Computed values

r2SCAN on HSE06 geometries gives Ge on Zr's site next to Mg on Zr's site in monoclinic ZrO2 (P21/c) (charge -1, spin 1/2, about C1 symmetry, nucleus: Zr with 7 O at 2.05 to 2.31 Å, 3.64 Å from the atom with the most spin) (remark: this charge is never the stable one; the isotropic part is numerically unsure by about 3 MHz; the isotropic part lacks core polarization; in a test radical the isotropic part was over 25% off the all-electron value) an isotropic ⁹¹Zr HFCC of 3.55 MHz.
DD-PBE0 on HSE06 geometries predicts that Sb on Hf's site in HfZrO4 (Pc) (polar orthorhombic phase, Hf and Zr in alternate (001) planes, charge 0, spin 1/2, about C1 symmetry, nucleus: Zr with 7 O at 2.05 to 2.31 Å, 3.6 Å from the atom with the most spin) (remark: this charge is never the stable one; the isotropic part is numerically unsure by about 3 MHz; the isotropic part lacks core polarization) has an isotropic ⁹¹Zr HFCC of 3.59 MHz.